formula	system	method	remark	enthalpy change of the reaction at 298 K [eV]
reaction Ru(EtCp)(dmpd)(g) + 19 O2(g) → Ru(s) + 14 CO2(g) + 10 H2O(g)	dmpd: 2,4-dimethylpentadienyl	ωB97M-V with measured sublimation enthalpies	this method missed its lab check	-81.91
reaction MoOCl4(g) + 3 SiH4(g) → Mo(s) + 2 SiCl2(g) + SiH3OH(g) + 4 H2(g)	-	CCSD(T) with measured sublimation enthalpies	-	-1.66
reaction Ir(CH2CHCHCH2)Cp(g) + 9 HCOOH(g) → Ir(s) + 18 CO(g) + 29/2 H2(g)	-	ωB97M-V with measured sublimation enthalpies	this method missed its lab check	12.80
reaction Rh(cod)Cp(g) + 1/4 CH3OH(g) → Rh(s) + cod(g) + CpH(g) + 1/4 CO(g)	cod: 1,5-cyclooctadiene	CCSD(T) with measured sublimation enthalpies	-	0.58
reaction Co(acac)2(g) + SiHCl3(g) + 2 H2(g) → CoSi(s) + 2 CH3CCH(g) + C2H4(g) + 2 CO(g) + 3 HCl(g) + 2 H2O(g)	acac: acetylacetonate	ωB97M(2) with measured sublimation enthalpies and rev-vdW-DF2's formation energy of the solid	the same calculation in ωB97M-V missed its lab check	6.17
reaction Ni(dmap)2(g) + 1/3 Si3H8(g) → NiSi(s) + 2 CH3N(CH3)CH2C(CH3)O(g) + 7/3 H2(g)	dmap: 1-dimethylamino-2-propoxide	CCSD(T) with measured sublimation enthalpies and rev-vdW-DF2's formation energy of the solid	-	0.07
reaction Ru(acac)2(CO)2(g) + 8 AlH3(N(CH3)3)(g) → RuAl6(s) + 2 AlH2(acac)(g) + 8 N(CH3)3(g) + 2 CO(g) + 10 H2(g)	acac: acetylacetonate	ωB97M-V with measured sublimation enthalpies and rev-vdW-DF2's formation energy of the solid	this method missed its lab check	-2.80
the reaction TaCl5(g) + 5 Al(CH3)3(g) → Ta(s) + 5 Al(CH3)2Cl(g) + 5 CH3(g)	-	CCSD(T) with measured sublimation enthalpies	-	5.80